Compound  Symmetry  Method  Result
PbAgY  P-62m  r2SCAN  bulk modulus 73 GPa
MgZr4In  Cmmm  r2SCAN  volume 23 Å³ per atom
La4Zn2GaAl  R-3m  r2SCAN  resistivity times mean free path along worst axis 27.5 ×10⁻¹⁶ Ω m²
ZnRhLa3  C2/m  r2SCAN  reflectance (450 nm) 52 %; reflectance (550 nm) 59 %; reflectance (633 nm) 60 %; reflectance (650 nm) 61 %
Cs2CeO3  Cmc21  r2SCAN  gap slope with pressure 0.9 meV/GPa; calculated gap slope with log volume -0.03 eV; calculated least direct gap slope with log volume -0.04 eV; hydrostatic bulk modulus 36.8 GPa
InTa3B2  P63/mmc  r2SCAN  absorption of a small sphere in water (400 to 700 nm) 12 μm²/μm³; absorption of a small sphere in water (700 to 1350 nm) 4.6 μm²/μm³
Nb2MoIr  P4/mmm  r2SCAN  wavelength (dip in reflectance) 390 nm; reflectance (dip in reflectance) 55 %
AlPdMg5  P4/mmm  r2SCAN  elastic constant (C11) 103 GPa; elastic constant (C12) 20.6 GPa; elastic constant (C13) 44.1 GPa; elastic constant (C33) 75.0 GPa; elastic constant (C44) 44.8 GPa; elastic constant (C66) 30.5 GPa
Pd8VMg2  C2/m  r2SCAN  quadrupole coupling size (V) 1.96 MHz; highest NQR line (V) 0.401 MHz
TiCrMg2N4  P2/m  r2SCAN  nearest neighbours (Cr–N) 2.04 Å; nearest neighbours (Ti–N) 2.05 Å; nearest neighbours (Mg–N) 2.17 Å
Ba5Sb5As2  C2/m  r2SCAN+rVV10  plasma frequency 1.58 eV; rms Fermi velocity 3.01 ×10⁵ m/s; resistivity times mean free path 67.5 ×10⁻¹⁶ Ω m²; lowest plasma frequency 0.92 eV; highest plasma frequency 1.83 eV; resistivity times mean free path along best axis 50.7 ×10⁻¹⁶ Ω m²
Ta4CeO12  I4/mmm  r2SCAN shifted to the HSE06 gap  refractive index at long wavelengths 2.19; electronic permittivity 4.82; refractive index at 589 nm 2.31; birefringence at long wavelengths 0.175; birefringence at 589 nm 0.194; Abbe number 11
MgNi2IrC  P4/mmm  r2SCAN  reflectance (450 nm) 43 %; reflectance (550 nm) 49 %; reflectance (633 nm) 51 %; reflectance (650 nm) 51 %
Cd5Mn3Cl16  Cm  r2SCAN+U+rVV10  magnetisation 0.10 T
W4Ni2C  Fd-3m  r2SCAN  unscreened plasma energy of free electrons 3.66 eV; sunlight absorbed by an opaque piece 42 %; daylight through a 10 nm film 17 %; mean interband ε2 from 800 to 2500 nm 40
C11H18O4  P-1  r2SCAN+rVV10  volume 8 Å³ per atom
CaYAuGa  P4mm  r2SCAN  unscreened plasma energy of free electrons 4.21 eV; least unscreened plasma energy over polarisations 3.34 eV; lowest plasmon 11.48 eV; plasmonic quality −ε1/ε2 at 633 nm 0.56; sunlight absorbed by an opaque piece 36 %; daylight through a 10 nm film 35 %
Cu3PSe3S  Cm  r2SCAN  mean Bader charge (Cu) 0.47 e; mean Bader charge (P) 0.61 e; mean Bader charge (Se) -0.44 e; mean Bader charge (S) -0.70 e
PtPd6V2  C2/m  r2SCAN  mean Bader charge (V) 1.27 e; mean Bader charge (Pd) -0.31 e; mean Bader charge (Pt) -0.69 e
IrPdGe2  P21/m  r2SCAN  mean Bader basin volume (Ir) 18.7 Å³; mean Bader basin volume (Pd) 17.0 Å³; mean Bader basin volume (Ge) 14.0 Å³
FeTlBr4  Pnna  r2SCAN+U+rVV10  hole mass (along c) 3.8 m_e; hole mass (along a) 3.8 m_e; hole mass (along b) 4.8 m_e
InSc4C2Sb  P-6m2  r2SCAN  field gradient Vzz (Sb) -35.1 ×10²¹ V/m²; field gradient's asymmetry (Sb) 0.00; quadrupole coupling size (Sb) 460 MHz; highest NQR line (Sb) 138 MHz
MoCrNi14  P4/mmm  r2SCAN  resistivity times mean free path along worst axis 18.2 ×10⁻¹⁶ Ω m²; spin polarisation of current 1 %
C14H20BN  P21/m  r2SCAN+rVV10  electrons per atom (filled shells, N 2p) 3.3; band centre from the valence band top (filled shells, N 2p) -6.19 eV